| crystal | space group | case | theory | remark | result |
|---|---|---|---|---|---|
| rhombohedral Ag₈SF₆ | R3̄, No. 148 | - | DFT-r2SCAN | without LO-TO splitting | highest zone-center phonon frequency 354 cm⁻¹ |
| tetragonal CsNaCdSnS₄ | I4̄, No. 82 | - | DFT (LDA) | - | formation energy -0.9 eV per atom |
| rhombohedral Sr₂AuAl | R3m, No. 160 | using the Sr₂PdAl cell parameters | rev-vdW-DF2 | - | density of states within about 0.2 eV of the Fermi level 0.987 states/eV per atom; mean Fermi velocity 3.213 10⁵ m/s |
| Zn8SeTe7 | P-42m | - | DFT-PBEsol | - | formation energy -0.4 eV per atom |
| RbPS3 | Immm | - | SevenNet-0 (machine-learned potential) | - | volume 31 Å³ per atom |
| tetragonal Ta₂CuAl₅ | P4/mmm, No. 123 | - | PET-OMAD-S (machine-learned potential) | - | lowest optical phonon at the zone centre (negative if imaginary) 70.81 cm⁻¹ |
| cubic Mn₂CoGe | F4̄3m, No. 216 | +4.5% [110]/[001] shear strain | MACE-MPA-0 (machine-learned potential) | - | lowest optical phonon at the zone centre (negative if imaginary) 188.9 cm⁻¹ |
| tetragonal MgGeP₂ (magnesium germanium phosphide) | P4̄m2, No. 115 | - | DFT-PBEsol | - | lowest optical phonon at the zone centre (negative if imaginary) 90.31 cm⁻¹ |
| monoclinic CaMo₂O₅ | P2₁/m, No. 11 | ε_biax = +3% in the (100) plane, all other strains zero | TM | - | density of states within about 0.4 eV of the Fermi level 0.446 states/eV per atom |
| tetragonal Ga₃P₂As | P4̄m2, No. 115 | using the In₃P₂As cell parameters | DFT-r2SCAN | - | mean distance to the nearest neighbour 2.577 Å; mean distance from the Ga site to its 4 nearest neighbours 2.587 Å |
| monoclinic CsKAg₂ZrS₄ | P2, No. 3 | biaxially strained by -1.2% in the (010) plane | DFT-PBEsol | - | lowest optical phonon at the zone centre (negative if imaginary) 30.18 cm⁻¹; mean electronic relative permittivity 5.011; long-wavelength refractive index (mean over directions) 2.239 |
| tetragonal Y₄InZn | P4/mmm, No. 123 | - | DFT-r2SCAN | - | density 5.333 g/cm³; mean distance to the nearest neighbour 3.173 Å; lattice constant a 3.579 Å; lattice constant c 13.03 Å; mean distance from the In site to its 8 nearest neighbours 3.272 Å |
| 211 MAX phase Ta₂AlC | - | biaxially strained by -3% in the (112̄0) plane | DFT-r2SCAN | - | volume 14 Å³ per atom |
| trigonal Sr₃SSe₂ | P3̄m1, No. 164 | - | DFT-PBEsol | - | elastic constant C13 32.56 GPa; elastic constant C33 78.32 GPa; elastic constant C44 39.53 GPa; Poisson's ratio (Hill average) 0.234; longitudinal speed of sound in a polycrystal 4.511 km/s; transverse speed of sound in a polycrystal 2.657 km/s |
| orthorhombic Ba₄SeTe₃ | Cmmm, No. 65 | - | DFT-r2SCAN | - | formation energy -2.2 eV per atom |
| rhombohedral Mo₄Pt | R3̄m, No. 166 | - | PET-OMat-S (machine-learned potential) | - | volume 16 Å³ per atom |
| rhombohedral Y₂OSeF₂ | R3̄m, No. 166 | - | SevenNet-l3i5 (machine-learned potential) | - | shear modulus (Hill average) 45.43 GPa; Young's modulus (Hill average) 119.0 GPa; elastic constant C11 174.4 GPa; elastic constant C12 93.56 GPa; elastic constant C13 60.45 GPa; elastic constant C33 162.5 GPa |
| monoclinic LuScGa₄S₈ | C2/m, No. 12 | - | DFT-r2SCAN | without LO-TO splitting | highest zone-center phonon frequency 342 cm⁻¹ |
| monoclinic Ti₆Al₃C₂N | Cm, No. 8 | ε_biax = +2.4% in the (010) plane, all other strains zero | DFT-r2SCAN | without LO-TO splitting | highest zone-center phonon frequency 671 cm⁻¹ |
| monoclinic In₂AlGaN₃Sb | Pm, No. 6 | - | r2SCAN+SOC | - | density of states within about 0.4 eV of the Fermi level 0.119 states/eV per atom |
| monoclinic Cd₃ZnSe₃Te | Pm, No. 6 | - | DFT-PBEsol | - | formation energy -0.5 eV per atom |
| orthorhombic PbS₂ (lead(IV) sulfide) | Pbcn, No. 60 | - | rev-vdW-DF2 | doubtful: it includes the strain energy of another functional's geometry | formation energy -0.4 eV per atom |
| tetragonal Cu₃SbTe₄ | I4̄2m, No. 121 | - | DFT-PBEsol | - | density of states within about 0.2 eV of the Fermi level 0.378 states/eV per atom; shear modulus (Hill average) 18.49 GPa; Young's modulus (Hill average) 50.12 GPa; elastic constant C11 75.21 GPa; elastic constant C12 50.00 GPa; elastic constant C13 48.72 GPa |
| Na3LiSr2O4 | Cm | - | RS-DDH | - | calculated smallest direct gap 5.670 eV |